Calculated properties

Formula & Symmetry & System & Functional & Result & observed \\
\hline
Ta$_4$SnAs$_5$ & C2/m & - & r²SCAN+rVV10 & volume 18.9 Å³/atom & - \\
Lu$_2$Co$_3$Ru & P6$_3$/mmc & - & r2SCAN meta-GGA & formation energy -0.26 eV/atom & - \\
Li$_3$MnAl$_3$O$_7$ & P2$_1$ & - & r²SCAN+U & gain of a spin spiral over the lowest collinear order 0.0 meV per magnetic atom; angle from collinear of the spiral's nearest spins that turn 0.00 °; twist of the spin spiral 0 ° per nm & - \\
KOsBeH$_7$ & C222$_1$ & - & r2SCAN meta-GGA & formation energy -0.25 eV/atom & - \\
Ba$_2$Ru$_2$ZnSb$_4$ & I4/mmm & - & r2SCAN meta-GGA & volume 32.0 Å³/atom & - \\
LiScGeS$_4$ & Pnma & gap: G0W0, wavelength: 589, thickness: 500 & r²SCAN with independent particles and G0W0's gap, where absorption reaches 1 per μm & photon energy at which absorption reaches 1 per μm 3.55 eV & - \\
CsRb2In6 & Imma & - & r2SCAN meta-GGA & theoretical band gap 0.00 eV & - \\
WO$_2$I$_2$ & I4/m & - & r²SCAN+D4 & theoretical least direct gap 0.27 eV & - \\
Mg8VO9 & P-3m1 & - & r2SCAN meta-GGA & formation energy -2.89 eV/atom & - \\
Hf$_3$N$_4$ & Pnma & - & r2SCAN meta-GGA & magnetic moment 0.00 μB/atom & - \\
CuFeRu$_2$O$_6$ & R3 & - & r²SCAN+U & largest atomic moment 3.80 μB; magnetisation 0.11 T; size of the spin polarisation at Fermi level 100 %; lead of parallel spins over the best other order -21 meV per magnetic atom & - \\
Ta$_2$VO$_7$ & P2$_1$/c & - & r²SCAN+U+rVV10 & volume 12.9 Å³/atom & - \\
GeSiS & C2/c & - & r²SCAN+rVV10 & formation energy -0.32 eV/atom & - \\
SrTaSO$_7$ & P1 & - & r2SCAN meta-GGA & magnetic moment 0.00 μB/atom & - \\
Ge$_2$TaSe$_4$ & P$\bar{6}$m2 & - & r²SCAN+rVV10 & magnetic moment 0.00 μB/atom & - \\
SrMoO$_3$ & Imma & - & r2SCAN meta-GGA & density 6.09 g/cm³; energy above competing phases -8 meV/atom; cohesive energy 5.83 eV/atom & SrMoO3 (cubic perovskite, Pm-3m): density 6.127 g/cm³ (theoretical density) \\